First-principles data

cesium uranium bromide (CsUBr5) in C2/c / DFT-HSE06 / maximum absolute site-projected moment within U spheres 1.94 μ_B
NiPd2Au in R-3m / DFT-r2SCAN / Ni spin moment magnitude (with SOC) 1.16 μ_B / Pd spin moment magnitude (with SOC) 0.21 μ_B / net spin moment with SOC 1.49 μB per formula unit
CaMgZn10 intermetallic in Pmmm / DFT-r2SCAN / CIELAB lightness 85 / redness (a*) 0.00 / color parameter b* -3 / CIELAB chroma C* 3
Nb3VRu2 intermetallic in Cmmm / DFT-r2SCAN / CIELAB lightness 83 / redness (a*) -1 / color parameter b* 4 / CIELAB chroma C* 4
nickel manganese americium oxide (NiMn3Am4O12) in P-1 / r2SCAN+U / calculated band gap Eg 0.0 eV
barium holmium nickel oxide (BaHo2NiO5) in Immm / r2SCAN+U shifted to the HSE06 gap / n (E ∥ a, λ = 589 nm) 2.05 / RI at 589 nm (along b) 2.04 / refractive index at 589 nm for light polarized along c 2.08
PdTiO4 in Cmmm / DFT-r2SCAN / CIELAB lightness 67 / redness (a*) 0.00 / color parameter b* -3 / CIELAB chroma C* 3
rubidium palladium phosphide (Rb2Pd3P2) in C2 / r2SCAN+rVV10 / Vzz(Rb) -5.26 ×10²¹ V/m² / EFG asymmetry parameter η at the Rb site 0.22 / Rb quadrupolar coupling constant CQ (absolute value) 17.0 MHz / highest Rb NQR frequency 8.56 MHz / Vzz(P) -3.35 ×10²¹ V/m² / EFG asymmetry parameter η at the P site 0.78
Y2Ni4SnGe3 in P-4m2 / DFT-r2SCAN / real relative permittivity (n² − k²) at 633 nm -2.1 / dielectric loss factor ε″ at 633 nm wavelength 13
SiTe6Ti in C2/m / r2SCAN+rVV10 / average electron effective mass 0.42 m_e
Nb2Ru3Sn intermetallic in Cmmm / DFT-r2SCAN / real relative permittivity (n² − k²) at 633 nm 22 / dielectric loss factor ε″ at 633 nm wavelength 36
K2AuH5 in I4mm / DFT-r2SCAN / average electron effective mass 0.75 m_e